tetragonal PbTiO3 in P4mm, P substituting for Pb, 1 in 8; HSE06; calculated max. energy gap near EF: 2.506 eV; calculated ε(lowest unoccupied) − ε(highest occupied): 0.348 eV; net spin magnetisation per cell: 1 μB; highest spin magnetic moment among all atomic sites: 0.225 μB
CdZn5O6 in C2/m, #12, neutral cadmium-on-zinc antisite (site 3 of 3), supercell of 24 atoms; r²SCAN+D3(BJ)-ATM; calculated max. energy gap near EF: 0.992 eV; calculated ε(lowest unoccupied) − ε(highest occupied): 0.992 eV
Sr4SSe3 in P2/c, neutral S vacancy, 32-atom cell; HSE06; calculated max. energy gap near EF: 2.119 eV; calculated ε(lowest unoccupied) − ε(highest occupied): 0.700 eV
Pb3Sn2Se2Te3 in R3m; HSE06; calculated max. energy gap near EF: 0.605 eV; calculated ε(lowest unoccupied) − ε(highest occupied): 0.605 eV
Y3CoAlS7 in P63; r²SCAN (remark: doubtful); calculated max. energy gap near EF: 0.926 eV
Sn3GeS4Se4 in P2/m, #10, tellurium at the sulfur position (next to 3 Sn), on 1 of 8 sublattice sites; PBE0-1/3; calculated max. energy gap near EF: 2.040 eV; calculated ε(lowest unoccupied) − ε(highest occupied): 2.040 eV
rhombohedral perovskite BiAlO3; HSE06; calculated max. energy gap near EF: 4.230 eV; calculated ε(lowest unoccupied) − ε(highest occupied): 4.230 eV
CdSnO2 in P21/m, #11, indium at the tin position (site 1 of 2), on 1 of 8 sublattice sites; HSE06+D3(BJ); calculated max. energy gap near EF: 0.748 eV; calculated ε(lowest unoccupied) − ε(highest occupied): 0.748 eV; net spin magnetisation per cell: 1 μB; highest spin magnetic moment among all atomic sites: 0.074 μB
Cs2TlTiBr6 in I4/mmm, #139, chlorine at the bromine position, on 1 of 18 sublattice sites; PBE0 (remark: doubtful); calculated max. energy gap near EF: 3.339 eV; calculated ε(lowest unoccupied) − ε(highest occupied): 3.339 eV
HfZr2TiO8 in C2/m, #12; WC; calculated max. energy gap near EF: 2.458 eV; calculated ε(lowest unoccupied) − ε(highest occupied): 2.458 eV
AgTl2AsSe4 in P1, #1, neutral arsenic-on-thallium antisite (next to 1 Ag, 1 As, 6 Se and 2 Tl), supercell of 32 atoms; HSE12s; calculated max. energy gap near EF: 1.109 eV; calculated ε(lowest unoccupied) − ε(highest occupied): 1.109 eV
Li2BeSiTe4 in I-4, #82; DSH; calculated max. energy gap near EF: 2.444 eV; calculated ε(lowest unoccupied) − ε(highest occupied): 2.444 eV